* OH-terminated amorphous SiO2 (4.1 OH nm⁻²), band of the rock of CH3 bonded to C (2 modes per cell) at the reacting site after the step O-H* + SiMe3(NEt2) → O-SiMe2(NEt2)* + CH4, 1.5 nm² supercell: PBEsol (remark: not checked against measurements; one small patch, and a learned potential made the glass; the product may have lower forms; rough, from few k-points) integrated IR absorption intensity per cell, summed over both in-plane polarisations 36 km/mol